Compound & Functional & Remark & E$_c$ − E$_F$ at the interface [eV] & E$_F$ − E$_v$ at the interface [eV] \\
\hline
HfSi$_2$ on top of GaP(001) & r2SCAN with HSE06 band edges & this method failed a lab check: a barrier's change between two contacts on one III–V crystal; this method failed a lab check: a barrier's change between two nitrides or other such compounds on Si or Ge & 1.20 & 1.04 \\